DFT results

compound & space group & case & method & remark & result \\
\hline
YMn4Si2 & Cmmm & - & optB88-vdW & - & DOS near E$_{F}$ (about ±0.2 eV) 0.651 states/eV per atom \\
Sc$_{4}$IrAg$_{3}$ & R-3m & - & optB88-vdW & - & DOS near E$_{F}$ (about ±0.4 eV) 0.793 states/eV per atom \\
La$_{2}$SnSe$_{5}$ (100) & Pbam & thickness t = 12.1 Å & DFT (PBEsol) & - & DOS near E$_{F}$ (about ±0.2 eV) 0.133 states/eV per atom \\
Ba$_{2}$Pd$_{4}$SbS$_{7}$ & P1 & two widely spaced dopants & hybrid DFT (HSE06) & doubtful: it includes the strain energy of another functional's geometry & pair binding energy (negative = bound) -1.146 eV \\
LaNiSb & P6$_{3}$/mmc & Pb incorporated on the Sb sublattice (PbSb), substituted fraction x = 1/8 & r2SCAN+SOC & - & DOS near E$_{F}$ (about ±0.4 eV) 0.534 states/eV per atom \\
CsCrSe$_{2}$ & R-3m & - & DFT (r2SCAN) & - & lattice parameter along the a axis 3.895 angstrom; c 24.13 angstrom; crystallographic density D$_{x}$ 5.386 g/cm3; average nearest-neighbor distance ⟨d$_{NN}$⟩ 2.833 angstrom; minimum nearest-neighbour distance 2.604 angstrom \\
Mo6SnPb & Pm-3 & - & PET-OMat-S (machine-learned potential) & - & cell volume per atom 17.0 Å³/atom \\
Ba2Pt3Ga & Pmm2 & Si substituting for Ga, 1 in 4 & DFT (PBEsol) & - & DOS near E$_{F}$ (about ±0.4 eV) 0.504 states/eV per atom \\